First-principles data

Pb3STe2 (I4/mmm), neutral Pb vacancy (next to 4 S and 2 Te), 30-atom cell, from the pure elements
functional: GGA-PBE
remark: doubtful: it includes the strain energy of another functional's geometry
ΔEf: 1.28 eV

hexagonal NbWSe4 (P-6m2), neutral copper interstitial (Cu_i), in-plane strain: -2.4% biaxial, plane: (0001), cell size: 24 atoms, μi = μi(pure element)
functional: r2SCAN+rVV10
ΔEf: 0.26 eV

MgZnTe2 (P3m1), neutral Zn vacancy, 36-atom cell, from the pure elements
functional: PET-OMAD-S (machine-learned potential)
remark: doubtful: the cell isn't fully relaxed
ΔEf: 2.17 eV

rhombohedral ordered In0.2Al0.8P0.6As0.4 (R3m), neutral aluminum monovacancy (VAl) (site 1 of 4), 40-site supercell, all Δμ = 0 relative to the elemental phases
functional: AM05
remark: doubtful: it includes the strain energy of another functional's geometry
ΔEf: 3.89 eV

tetragonal FePt4Ni3 (P-4m2), neutral iron-on-nickel antisite (FeNi) (next to 4 Ni and 8 Pt), 32-site supercell, all Δμ = 0 relative to the elemental phases
functional: LDA
ΔEf: -0.15 eV

Hf2TiNiSi8 (Pm), neutral Hf interstitial, 24-atom cell, from the pure elements
functional: LAK
remark: doubtful: it includes the strain energy of another functional's geometry
ΔEf: 3.45 eV

rhombohedral ordered Mg0.6Zn0.4O (R-3m), neutral magnesium-on-zinc antisite (MgZn), 40-site supercell, all Δμ = 0 relative to the elemental phases
functional: MACE-MPA-0 (machine-learned potential)
ΔEf: -2.86 eV

tetragonal AgAl3 (P4/mmm), neutral aluminum monovacancy (VAl) (next to 12 Al), biaxially strained by -1% in the (001) plane, supercell of 32 atoms, silver-rich
functional: GGA-PBE
ΔEf: 0.84 eV

half-Heusler ZrCoSb (F-43m), neutral Co-on-Sb antisite, 24-atom cell, from the pure elements
functional: SevenNet-0 (machine-learned potential)
ΔEf: 1.97 eV

ferroelectric lithium metaniobate (R3c), neutral lithium monovacancy (VLi), 40-site supercell, all Δμ = 0 relative to the elemental phases
functional: LDA
remark: doubtful: it includes the strain energy of another functional's geometry
ΔEf: 5.51 eV

fluorite cadmium difluoride (Fm-3m), neutral fluorine monovacancy (VF), in the cadmium-rich limit, using a cell of 24 atoms
functional: WC
remark: doubtful
ΔEf: 0.89 eV

trigonal Al3P2As (P3m1), neutral native phosphorus interstitial (P_i), biaxial ε∥ = -1.2% in (0001) ({111} in cubic indices), 24 atoms/cell, μi from the pure elements
functional: GGA-PBEsol
ΔEf: 3.23 eV

cubic NaAg2 (Fd-3m), neutral sodium monovacancy (VNa), in the silver-rich limit, using a cell of 24 atoms
functional: r²SCAN
ΔEf: 0.92 eV

cubic Ti4C3N (Pm-3m), neutral native carbon interstitial (C_i), 32-site supercell, all Δμ = 0 relative to the elemental phases
functional: SevenNet-0 (machine-learned potential)
ΔEf: 3.03 eV

Ge2Si (P3m1), neutral Ge vacancy (next to 1 Ge and 3 Si), 24-atom cell, Ge-rich
functional: LDA
remark: doubtful: it includes the strain energy of another functional's geometry
ΔEf: 2.73 eV

demicheleite-(I) (bismuth thioiodide) (Pnma), neutral iodine monovacancy (VI), 24-site supercell, all Δμ = 0 relative to the elemental phases
functional: r²SCAN
ΔEf: 2.22 eV